Simulation summary

Task: estimate the BEEF-vdW result for scandium niobium germanide (Sc19NbGe12) [#149] (remark: doubtful: the average over energy may be far from the value at the Fermi level itself, and can even change the other way).
Answer: density of states within about 0.4 eV of the Fermi energy 0.719 states/eV per atom

Task: estimate the DFT (PBEsol) result for the (010) surface of KNaPdS2 [Cmc21] (11.0 Å film).
Answer: VBM depth below vacuum 3.58 eV